First-principles data

formula, symmetry, case, theory, result
monoclinic Sn₇S₂Se₅(110) surface, C2/m, film thickness 8.1 Å, vdW-DF, surface energy γ 0.29 J m⁻²
monoclinic Au₂Cu₃Al₅, C2/m, -, DFT-PBE, average distance from Au to its 11 nearest neighbors 2.736 Å
FeB-type YNi(001) surface, -, film thickness 13.5 Å, MACE-MPA-0 (machine-learned potential), surface energy γ 1.21 J m⁻²
hexagonal TaMoSe₄, P6̄m2, -, DFT (LDA), DOS near E_F (about ±0.4 eV) 0.371 states/eV per atom
TiPdGe, P31m, -, DFT-PBE, a 6.650 Å; unit-cell parameter c 3.726 Å
hexagonal Ni₂PAs(112̄0) surface, P6̄m2, film thickness 8.7 Å, DFT-PBEsol, vacuum work function 5.06 eV
In2CO, R3m, -, WC, DOS near E_F (about ±0.2 eV) 0.209 states/eV per atom
monoclinic PdZrWS₆, Cm, "2D sheet, 1-layer-thick film", r2SCAN+rVV10, DOS near E_F (about ±0.2 eV) 0.204 states/eV per atom